Calculated properties

V (space group Fm-3m) by MEAM (force field) -> E − E$_{bcc}$ 76.52 meV/atom